1. RuPdSi4 in R-3m: SCAN+rVV10 DOS near EF (about ±0.2 eV) 0.334 states/eV per atom
2. Os2Sb2TeS in P-1, -3.6% uniaxial deformation along [010]: BLYP electron effective mass m* 0.47 m_e